With PBEsol, we obtain for the LaTaO4(101) surface (I4_1/a) (9.7 Å thick) an electron affinity χ of 1.16 eV. With r2SCAN, we obtain for ordered AlP0.25As0.25Sb0.5 (Cm) an average electron effective mass of 0.34 m₀.